Calculated properties

Calculations on the reaction [C4H9S]* + ZrCl4 → Cl* + [C4H9S]ZrCl3 at a full inhibitor layer of butanethiol (bound by BuSH → C4H9S* + ½ H2; 6.1 per nm²) on clean (110) facet of W (at a gas pressure of 10 Pa, in a 1.48 nm² simulation cell) with transition-state theory on r²SCAN+rVV10 (remark: not checked against measurements; from a constrained structure, not a true saddle; the top may be a constrained point on the way into the layer; with estimated vibrations) yield a log10(ν / s⁻¹) of the reaction out of the adsorbed state at 250 °C of 12.1 and a lg(k/s⁻¹) for the reaction starting from the adsorbed state, 250 °C of -24.2. With transition-state theory on r²SCAN+rVV10, we obtain for the reaction O-H* + MoCl5 → O-MoCl4* + HCl at a full inhibitor layer of octylphosphonic acid (bound by OctPO3H2 → OctPO3H2*; 4.5 per nm²) on amorphous Al$_{2}$O$_{3}$ surface bearing 7.2 OH groups per nm² (at a gas pressure of 10 Pa, in a 1.11 nm² simulation cell) (remark: not checked against measurements; from a constrained structure, not a true saddle; one patch of a glass that a learned potential made; the reference layer relaxed to a lower form; the slab has a lower form; with estimated vibrations) a log10(ν / s⁻¹) of the reaction out of the adsorbed state at 400 °C of 10.3 and a lg(k/s⁻¹) for the reaction starting from the adsorbed state, 400 °C of -25.9. With transition-state theory on r²SCAN+rVV10, we obtain for the reaction O-[C3H9Si]* + Hf(NO3)4 → O-Hf(NO3)3* + [C3H9Si]NO3 at a full inhibitor layer of (dimethylamino)trimethylsilane (bound by SiMe3(NMe2) + H* → SiC3H9* + C2H7N; 2.5 per nm²), less one molecule per cell, on amorphous HfO$_{2}$ surface bearing 6.7 OH groups per nm² (at a gas pressure of 10 Pa, in a 1.19 nm² simulation cell) (remark: not checked against measurements; one patch of a glass that a learned potential made; with estimated vibrations) a log10(ν / s⁻¹) of the reaction out of the adsorbed state at 250 °C of 13.1 and a lg(k/s⁻¹) for the reaction starting from the adsorbed state, 250 °C of -6.8. Calculations on the reaction [C4H9S]* + Ru(EtCp)2 → EtCp* + [C4H9S]Ru(EtCp) (Ru(EtCp)2 = bis(ethylcyclopentadienyl)ruthenium) at a full inhibitor layer of butanethiol (bound by BuSH + NH2* → C4H9S* + NH3; 3.4 per nm²), less one molecule per cell, on (2×1)-reconstructed Si(100) with each dimer capped by one NH$_{2}$ and one H (NH$_{2}$ groups all on the same side of the row) (at a gas pressure of 10 Pa, in a 1.18 nm² simulation cell) with transition-state theory on r²SCAN+rVV10 (remark: not checked against measurements; a higher saddle may lie on the way; crowded by its periodic images; from a constrained structure, not a true saddle; with estimated vibrations) yield a log10(ν / s⁻¹) of the reaction out of the adsorbed state at 250 °C of 11.1 and a lg(k/s⁻¹) for the reaction starting from the adsorbed state, 250 °C of -25.9. Calculations on the reaction Ru(chd)(CO)3 → C9H7O3Ru* + H* (by C-H scission, on the surface's metal atoms; Ru(chd)(CO)3 = tricarbonyl(1,3-cyclohexadiene)ruthenium) at a full inhibitor layer of aniline (bound by aniline → C6H6N* + ½ H2; 4.5 per nm²) on TiN(100) (clean surface) (at a gas pressure of 10 Pa, in a 1.78 nm² simulation cell) with transition-state theory on r²SCAN+rVV10 (remark: not checked against measurements; from a constrained structure, not a true saddle; with estimated vibrations) yield a log10(ν / s⁻¹) of the reaction out of the adsorbed state at 250 °C of 12.3 and a lg(k/s⁻¹) for the reaction starting from the adsorbed state, 250 °C of -33.2. With transition-state theory on r²SCAN+rVV10, we obtain for the reaction Mo(NtBu)2(NMe2)* + H2 → MoH(NtBu)(NHtBu)(NMe2)* (with further changes of bonds) on amorphous TiO$_{2}$ substrate (OH density 4.1/nm²) after the Mo(NtBu)2(NMe2)2 precursor chemisorbs on O-H* and loses one amido ligand as dimethylamine to leave O-Mo(NtBu)2(NMe2)* (at a gas pressure of 10 Pa, in a 1.46 nm² simulation cell) (remark: not checked against measurements; one patch of a glass that a learned potential made; other bonds change too; the precursor's own reaction is doubtful; with estimated vibrations) a log10(ν / s⁻¹) of the reaction out of the adsorbed state at 250 °C of 11.7 and a lg(k/s⁻¹) for the reaction starting from the adsorbed state, 250 °C of 5.9. With transition-state theory on r²SCAN+rVV10, we obtain for the reaction Ru(chd)(CO)3 → Ru(chd)(CO)2* + CO* (Ru(chd)(CO)3 = tricarbonyl(1,3-cyclohexadiene)ruthenium) at a full inhibitor layer of butanethiol (bound by BuSH → C4H9S* + ½ H2; 6.1 per nm²) on clean (111) facet of Cu (at a gas pressure of 10 Pa, in a 1.48 nm² simulation cell) (remark: not checked against measurements; a surface atom is drawn up, over an unknown barrier; from a constrained structure, not a true saddle; with estimated vibrations) a log10(ν / s⁻¹) of the reaction out of the adsorbed state at 250 °C of 12.5 and a lg(k/s⁻¹) for the reaction starting from the adsorbed state, 250 °C of -31.6. With transition-state theory on r²SCAN+rVV10, we obtain for the reaction MoCl5 → MoCl4* + Cl* at a full inhibitor layer of butanethiol (bound by BuSH → C4H9S* + ½ H2; 5.0 per nm²) on Mo(110) surface covered by half a monolayer of oxygen on triply coordinated sites in a (2×1) pattern (at a gas pressure of 10 Pa, in a 1.82 nm² simulation cell) (remark: not checked against measurements; each molecule is taken to wait as the bound ion; from a constrained structure, not a true saddle; the adsorbed precursor is ionized, so this holds only at about one per cell; with estimated vibrations) a log10(ν / s⁻¹) of the reaction out of the adsorbed state at 400 °C of 12.3 and a lg(k/s⁻¹) for the reaction starting from the adsorbed state, 400 °C of -6.9. Calculations on the reaction [C6H5O]* + HfCl4 → Cl* + [C6H5O]HfCl3 at a full inhibitor layer of phenol (bound by phenol + OH* → C6H5O* + H2O; 4.1 per nm²), less one molecule per cell, on amorphous SiO2 with 4.1 OH per nm² (1.45 nm² cell, gas at 10 Pa) with transition-state theory on r²SCAN+rVV10 (remark: not checked against measurements; an unconfirmed saddle; one patch of a glass that a learned potential made; the slab has a lower form; with estimated vibrations) yield a log10(ν / s⁻¹) of the reaction out of the adsorbed state at 250 °C of 11.4 and a lg(k/s⁻¹) for the reaction starting from the adsorbed state, 250 °C of -0.6. Calculations on the reaction O-H* + HfCl4 → O-HfCl3* + HCl at a full inhibitor layer of aniline (bound by aniline + OH* → C6H6N* + H2O; 3.3 per nm²) on hexagonal-phase La$_{2}$O$_{3}$(0001) hydroxylated to 10.0 OH groups/nm² (at a gas pressure of 10 Pa, in a 1.20 nm² simulation cell) with transition-state theory on r²SCAN+rVV10 (remark: not checked against measurements; from a constrained structure, not a true saddle; the slab has a lower form; the surface has many forms, and lower ones may exist; with estimated vibrations) yield a log10(ν / s⁻¹) of the reaction out of the adsorbed state at 250 °C of 15.0 and a lg(k/s⁻¹) for the reaction starting from the adsorbed state, 250 °C of 2.2. Calculations on the reaction Hf(MeCp)2Me2 → Hf(MeCp)Me2* + MeCp* (Hf(MeCp)2Me2 = dimethylbis(methylcyclopentadienyl)hafnium) at a full inhibitor layer of aniline (bound by aniline → C6H6N* + ½ H2; 1.9 per nm²) on bare Ru(0001) (1.57 nm² cell, gas at 10 Pa) with transition-state theory on r²SCAN+rVV10 (remark: not checked against measurements; from a constrained structure, not a true saddle; other bonds change too; with estimated vibrations) yield a log10(ν / s⁻¹) of the reaction out of the adsorbed state at 250 °C of 11.8 and a lg(k/s⁻¹) for the reaction starting from the adsorbed state, 250 °C of 1.1. With transition-state theory on r²SCAN+rVV10, we obtain for the reaction [C4H9S]* + HfCl4 → Cl* + [C4H9S]HfCl3 at a full inhibitor layer of butanethiol (bound by BuSH + OH* → C4H9S* + H2O; 3.8 per nm²), less one molecule per cell, on Ru(0001) surface covered by disordered RuO$_{2}$ with 3.8 OH/nm² (Ru native-oxide model) (at a gas pressure of 10 Pa, in a 1.57 nm² simulation cell) (remark: not checked against measurements; from a constrained structure, not a true saddle; its electronic state is in doubt; one patch of a glass that a learned potential made; the reference layer relaxed to a lower form; with estimated vibrations) a log10(ν / s⁻¹) of the reaction out of the adsorbed state at 250 °C of 13.1 and a lg(k/s⁻¹) for the reaction starting from the adsorbed state, 250 °C of 5.5.